We ran rev-vdW-DF2 on the band of the bend of GeH bonded to Ge and two Si (2 modes per cell) at the reacting site before the step Si-H* + HfCl4 → Si-HfCl3* + HCl on Si₀.₅Ge₀.₅(100)-(2×1) with the single dangling bond of every dimer atom passivated by H (cell area 1.2 nm²) (remark: one random arrangement of the alloy) and found that its harmonic wavenumber (intensity-weighted mean) is 533 cm-1. When an interstitial Si atom in 2H-AlN is calculated with r²SCAN with HSE06 band edges (remark: a lower state may be missing; the host's gap may be too narrow), the transition level above valence band (0/-1) is 4.04 eV, the transition level below conduction band (0/-1) is 1.56 eV, the transition level above valence band (-1/-2) is 4.78 eV and the transition level below conduction band (-1/-2) is 0.81 eV. When wurtzite-type Al₀.₆₇Sc₀.₃₃N with lanthanum substituted on 8.33% of the cation sites ((0001) thin film, in-plane biaxial strain +1%, one Al₂₈Sc₁₆La₄N₄₈ quasirandom supercell, homogeneous ferroelectric switching along the path through the planar h-BN-like configuration) is calculated with r²SCAN+rVV10 (remark: this method missed its lab check; real films switch at far lower fields), the intrinsic coercive field from the path's steepest slope (forward) is 22.8 MV/cm and the intrinsic coercive field from the path's steepest slope (backward) is 23.5 MV/cm. When the polar o-phase of Hf₀.₅Zr₀.₅O₂ (Pca2₁) ((011) film, -1% biaxial strain, Hf₁₆Zr₁₆O₆₄ SQS cell, single domain, axis 1 = long axis, axis 3 ∥ P (fluorite reference)) is calculated with r2SCAN (remark: not checked against measurements), the elastic constant C11 is 411 GPa, the elastic constant C22 is 420 GPa, the elastic constant C33 is 405 GPa, the elastic constant C23 is 139 GPa, the elastic constant C13 is 124 GPa and the elastic constant C12 is 162 GPa. When the Si-terminated MoSi₂(10-11) slab (hexagonal bulk structure) with SiBr₂ adsorbed is calculated with r²SCAN+rVV10//rev-vdW-DF2 (remark: the same calculation in rev-vdW-DF2 missed its lab check on binding energies; some starts fell apart, so it may be short-lived), the harmonic free energy of adsorption at 10 Pa (200 °C) is -1.43 eV, the harmonic free energy of adsorption at 10 Pa (300 °C) is -1.17 eV and the harmonic free energy of adsorption at 10 Pa (400 °C) is -0.91 eV. When O_i in amorphous InGaZnO₄ generated with a cooling rate of 270 K/ps (at a site where it rests at charge 0 as a peroxide ion, with O bonded to Zn at 1.91 Å, Ga at 2.05 Å, and O bonded to Ga at 1.98 Å, Zn at 1.99 Å, Fermi level at the conduction band minimum, against ½O2) is calculated with HISS (remark: a learned potential made the glass; not checked against measurements, and a related check on crystals missed; a single hole may be bound too weakly; one site in one model), the formation energy (charge -1) is -0.79 eV. We ran LDA on antipolar orthorhombic (Pbca) ZrO2 with Gd on 6.25% of the cation sites and compensating vacancies on 1.56% of the O sites (clamped to the polar phase's (001) plane at +2% biaxial strain, in its own lowest orientation, one quasi-random Zr30Gd2O63 cell) (remark: not checked against measurements) and found that its shortest edge of the pseudocubic cell is 4.928 Å, its middle edge of the pseudocubic cell is 5.143 Å and its longest edge of the pseudocubic cell is 5.320 Å. We ran r²SCAN+rVV10 on a free-standing (001) slab of polar orthorhombic (Pca21) HfO₂ with 6 cation layers (polar direction [001], 1×2 periodicity, 2 each of OH⁻/H⁺ adsorbed on the positive/negative surface, 1 Hf-site Ba and 1 V_O, all per 52 Å² cell, dopants in the film's center) (remark: not checked against measurements; the doped film is only metastable; includes a lasting rearrangement of the host; sensitive to the arrangement of H; the k-mesh can miss a band edge) and found that its ionisation energy (polarization's positive face) is 6.41 eV, its ionisation energy (polarization's negative face) is 5.80 eV, its electron affinity (polarization's positive face) is 2.33 eV, its electron affinity (polarization's negative face) is 1.72 eV and its computed band gap (counting any surface states) is 4.08 eV. When A15 Nb₃Bi (r2SCAN-optimized geometry) is calculated with r²SCAN + spin-orbit coupling + Boltzmann transport with a constant mean free path (remark: the same calculation in r2SCAN missed its lab check; the mean Hall coefficient's sign depends on the scattering that is assumed), the apparent carrier density from the size of the mean Hall coefficient at 295 K is 1.00 ×10²² cm⁻³ and the Hall mobility at 295 K per nm of mean free path is 1.63 cm²/(V s). When Sb replacing B in cubic BAs (net charge +2 e) is calculated with r2SCAN (remark: such values missed their lab check), the initial-state As 3d binding-energy shift from the perfect crystal (mean over 4 atoms 2.5 Å from the defect's centre) is 1.40 eV. We ran r²SCAN+rVV10 on the reaction MoCl5 → MoCl4* + Cl* (dissociative adsorption) on bare Si(100) showing the p(2×2) buckled-dimer structure (1.18 nm² surface cell) (remark: its electronic state is in doubt; other bonds change too) and found that its zero-point correction to the reaction energy (from the separated reactants to the product) is 0.04 eV. When the reaction HfCl4 → HfCl3* + Cl* at a full inhibitor layer of butylamine (bound by BuNH2 → C4H10N* + ½ H2; 6.1 per nm²) on W (110), bare (surface cell area 1.48 nm², p = 10 Pa) is calculated with transition-state theory on rev-vdW-DF2//r²SCAN+rVV10 (remark: not checked against measurements; a higher saddle may lie on the way; from a constrained structure, not a true saddle; the product can fall back, so it assumes a further step that takes 1 s; the top may be a constrained point on the way into the layer; with estimated vibrations), the log10 of the net rate per site in s⁻¹, ignoring competing reactions (150 °C) is -39.6, the log10 of the net rate per site in s⁻¹, ignoring competing reactions (250 °C) is -32.5 and the log10 of the net rate per site in s⁻¹, ignoring competing reactions (350 °C) is -29.3. We ran r2SCAN on Cs₇O (P-6m2) (r2SCAN-optimized geometry) and found that its ballistic conductance per area (across the (0001) plane) is 0.0987 ×10¹⁵ S/m², its ballistic conductance per area (across the (10-10) plane) is 0.105 ×10¹⁵ S/m², its ballistic conductance per area (across the (11-20) plane) is 0.108 ×10¹⁵ S/m² and its ballistic conductance per area (across the (10-11) plane) is 0.111 ×10¹⁵ S/m². When the reaction Si(OH)(OtBu)3 → C12H27O4Si* + H* (by O-H scission, opening one of the surface's Si-O bonds; Si(OH)(OtBu)3 = tris(tert-butoxy)(hydroxy)silane) on amorphous SiO2 with 4.1 OH per nm² (1.45 nm² cell, gas at 10 Pa) is calculated with transition-state theory on ωB97M-V//r²SCAN+rVV10 (remark: r2SCAN+rVV10 missed its lab check on sticking probabilities; one patch of a glass that a learned potential made; the slab has a lower form), the Arrhenius activation energy of the reaction from the adsorbed state (250 °C) is 1.22 eV, the log10 of the rate constant of the reaction from the adsorbed state in s⁻¹ (250 °C) is 0.8, the log10 of the reverse rate constant in s⁻¹ (250 °C) is 0.6 and the log10 of the forward rate per site in s⁻¹, ignoring the reverse reaction (250 °C) is -0.6. We ran r²SCAN+rVV10 on bis(acetylacetonato)dioxomolybdenum adsorbed on a full inhibitor layer of acetic acid (bound by AcOH → C2H3O* + O* + ½ H2; 3.9 per nm²), less one molecule per cell, on Mo (110), bare (1.54 nm² supercell) and found that its shortest distance from the molecule's O to the surface's Mo is 2.05 Å, its height of the precursor's Mo above the undisturbed layer's top heavy atom is -0.3 Å and its net Bader charge of the adsorbed molecule is -1.10 e. We ran transition-state theory on rev-vdW-DF2//r²SCAN+rVV10 on the reaction O-H* + MoO2Cl2 → O-MoO2Cl* + HCl at a full inhibitor layer of 1,2,4-triazole (bound by triazole + OH* → C2H2N3* + H2O; 2.7 per nm²) on non-crystalline Al₂O₃ with 7.2 surface OH groups per square nanometer (surface cell area 1.11 nm², p = 10 Pa) (remark: not checked against measurements; from a constrained structure, not a true saddle; one patch of a glass that a learned potential made; the slab has a lower form; with estimated vibrations) and found that its Arrhenius activation energy of the reaction from the adsorbed state (400 °C) is 0.98 eV, its log10 of the rate constant of the reaction from the adsorbed state in s⁻¹ (400 °C) is 5.9, its log10 of the reverse rate constant in s⁻¹ (400 °C) is 11.1 and its log10 of the reaction probability per collision (400 °C) is -3.9.